Task: estimate the r2SCAN+rVV10 result for Rb2USe2Br2 (space group I4/mmm, #139).
Answer: magnitude of the U spin magnetic moment with spin-orbit coupling 1.81 μB

Q: What does DFT (r2SCAN) give for Ag4ZnF6 (space group P4/mnc)?
A: The n(Ag 4d) per atom summed over filled states is 9.9, the VBM-referenced center of mass of the occupied Ag 4d partial DOS is -0.99 eV, the n(Zn 3d) per atom summed over filled states is 10, the VBM-referenced center of mass of the occupied Zn 3d partial DOS is -4.19 eV, the n(F 2p) per atom summed over filled states is 5.7 and the VBM-referenced center of mass of the occupied F 2p partial DOS is -3.51 eV.

Task: estimate the DFT (r2SCAN) result for V5GaAl2 (space group I4/mmm).
Answer: abs(CQ) for Al 7.00 MHz and highest NQR transition frequency for Al 2.10 MHz

Task: estimate the DFT (r2SCAN) result for MgZr6Bi2 (space group P-62m, #189).
Answer: average interband ε₂ between 800 and 2500 nm 29

Task: estimate the hybrid DFT (HSE06) result for SrMg14NiO16 (space group Pmmm, #47).
Answer: calculated electronic band gap 4.73 eV

Q: What does DFT (r2SCAN) give for Ti2WSi6 (space group C222, #21)?
A: The absorption cross section per unit volume of a small sphere in water from 400 to 700 nm is 8.1 μm²/μm³ and the absorption cross section per unit volume of a small sphere in water from 700 to 1350 nm is 5.3 μm²/μm³.

Task: estimate the r2SCAN+rVV10 result for Sr4Sb2N (space group I4/mmm).
Answer: magnitude of the N spin magnetic moment with spin-orbit coupling 0.37 μB and net spin moment with SOC 0.41 μB per formula unit

Q: What does DFT (r2SCAN) give for Fe3Si (space group I4/mmm, #139)?
A: The lightness (L*) is 84, the a* (CIELAB colour) is -1, the b* is 7 and the CIE 1976 a,b chroma is 8.

Task: estimate the DFT (r2SCAN) result for Sc2Pd7Au3 (space group Fmmm).
Answer: ρλ along the worst axis 33.7 ×10⁻¹⁶ Ω m²

Task: estimate the r2SCAN+U+rVV10 result for Rb2LiCoBr6 (space group P-3m1, #164).
Answer: abs(CQ) for Li 0.026 MHz, highest NQR transition frequency for Li 0.013 MHz, cobalt electric field gradient (Vzz) -16.2 ×10²¹ V/m², EFG asymmetry (Co) 0.16, abs(CQ) for Co 164 MHz and highest NQR transition frequency for Co 35.1 MHz

Task: estimate the DFT (r2SCAN) result for 119Sn Mössbauer spectroscopy of Ca2Ag3GaSn4 (space group P-4m2, #115).
Answer: average isomer shift relative to CaSnO3 or SnO2 2.00 mm/s

Q: What does DFT (r2SCAN) give for MnRuAs2 (space group Pmn21, #31)?
A: The plasma frequency ωp is 2.58 eV, the √⟨v_F²⟩ is 2.90 ×10⁵ m/s, the ρ0λ product is 23.7 ×10⁻¹⁶ Ω m², the lowest plasma frequency ωp is 2.15 eV, the maximum plasma frequency is 2.82 eV and the resistivity–mean free path product along the best axis is 18.9 ×10⁻¹⁶ Ω m².

Q: What does DFT (r2SCAN) give for MnRhPtGa (space group I-4m2, #119)?
A: The avg. Bader charge (Mn) is 0.95 e, the avg. Bader charge (Rh) is -0.57 e, the avg. Bader charge (Pt) is -1.03 e and the avg. Bader charge (Ga) is 0.65 e.

Q: What does DFT (r2SCAN) give for Ti6P2O (space group C2/m)?
A: The calculated electronic band gap is 0.00 eV.

Q: What does DFT (r2SCAN) give for SrMg6Cu6 (space group Immm, #71)?
A: The real part ε1 of the complex permittivity for 633 nm light is -17 and the imaginary part of the relative permittivity at 633 nm is 6.6.

Q: What does r2SCAN+rVV10 give for Tl3Pm2HoSe6 (space group C2/m, #12)?
A: The first-neighbor distance r(Ho–Se) is 2.86 angstrom, the first-neighbor distance r(Pm–Se) is 2.93 angstrom and the first-neighbor distance r(Tl–Se) is 3.28 angstrom.

Task: estimate the DFT (r2SCAN) result for Zr2RuRh (space group P4/mmm, #123).
Answer: interband contribution to ε2 at 3 eV 16 and interband contribution to ε2 at 5 eV 13

Q: What does r2SCAN+rVV10 give for GePH (space group Cmc21, #36)?
A: The electron effective mass along [001] is 0.23 m₀, the electron effective mass along [100] is 0.25 m₀ and the effective mass of electrons along the crystallographic b axis is 0.49 m₀.

Q: What does DFT (r2SCAN) give for half-Heusler HfIrBi (space group F-43m)?
A: The interband contribution to ε2 at 0.5 eV is 5.2, the interband contribution to ε2 at 0.75 eV is 4.9, the interband contribution to ε2 at 1 eV is 5.0, the interband contribution to ε2 at 1.25 eV is 5.2, the interband contribution to ε2 at 1.5 eV is 5.6 and the interband contribution to ε2 at 2 eV is 8.6.

Q: What does DFT (r2SCAN) give for Ba3Cu2O4F2 (space group I4/mmm, #139)?
A: The dE_g/dP is 3.7 meV/GPa, the calculated change in band gap per unit volumetric strain is -0.35 eV, the calculated volume deformation potential of the minimum direct band gap is -1.70 eV, the fractional change in magnetic moment per fractional change in volume is 0.13 and the bulk modulus −V(∂P/∂V) is 93.1 GPa.

Q: What does DFT (r2SCAN) give for LaIrGeSi2 (space group I4mm, #107)?
A: The plasma frequency ωp is 3.58 eV, the √⟨v_F²⟩ is 5.69 ×10⁵ m/s, the ρ0λ product is 22.8 ×10⁻¹⁶ Ω m², the lowest plasma frequency ωp is 3.51 eV, the maximum plasma frequency is 3.71 eV and the resistivity–mean free path product along the best axis is 19.7 ×10⁻¹⁶ Ω m².

Q: What does DFT (r2SCAN) give for YCo3C (space group Pm-3m, #221)?
A: The Y 4d PDOS at EF (states/eV/Y atom) is 0.19, the Co 3d PDOS at EF (states/eV/Co atom) is 0.43 and the C 2p PDOS at EF (states/eV/C atom) is 0.29.

Task: estimate the r2SCAN+rVV10 result for Hg3InAsSCl4 (space group P63mc).
Answer: energy above the ground-state hull 6 meV atom⁻¹, cohesive energy Ec 2.43 eV/atom, volumetric mass density 5.81 g/cm^3 and SOC-corrected formation energy -0.804 eV/atom

Task: estimate the r2SCAN+U result for RbTlNpF6 (space group P-31c, #163).
Answer: ΔEf -3.29 eV/atom

Q: What does hybrid DFT (HSE06) give for NaP2 (space group C2/m, #12)?
A: The calculated minimum direct energy gap is 1.98 eV and the calculated band gap including spin-orbit coupling is 1.41 eV.

Task: estimate the r2SCAN+rVV10 result for TlSmP2Se6 (space group P21, #4).
Answer: shear modulus μ 15.0 GPa, modulus of elasticity 38.4 GPa, Poisson's ratio (μ) 0.28, volumetric mass density 5.64 g/cm^3, bulk modulus −V(∂P/∂V) 28.8 GPa and Ranganathan–Ostoja-Starzewski anisotropy index 0.47

Task: estimate the DFT (r2SCAN) result for Sr2Ir2Ga3 (space group C2/m, #12).
Answer: ΔEf -0.61 eV/atom

Q: What does DFT (r2SCAN) give for Y5GeAs4 (space group I4/m, #87)?
A: The D(EF) is 0.36 per eV per atom.

Task: estimate the DFT (r2SCAN) result for Ba2Co5P4 (space group C2/m).
Answer: largest sphere-integrated spin magnetic moment 0.81 μB

Q: What does r2SCAN+rVV10 give for Y2SnTe (space group I41/amd, #141)?
A: The mean Y Bader volume is 17.3 Å³, the mean Sn Bader volume is 43.0 Å³ and the mean Te Bader volume is 41.0 Å³.

Q: What does r2SCAN+rVV10 give for RbInS2 (space group C2/c, #15)?
A: The ΔEf is -1.18 eV/atom.

Task: estimate the DFT (r2SCAN) result for Hf3Ti3CoTe2 (space group P-62m, #189) (remark: metallic, and in good metals electrons carry most of the heat).
Answer: B/G ratio 1.93, compressional wave velocity 4.73 km s⁻¹, shear sound velocity 2.62 km s⁻¹, average acoustic velocity 2.92 km s⁻¹, θ_Debye 325 K and κL,min 0.78 W m-1 K-1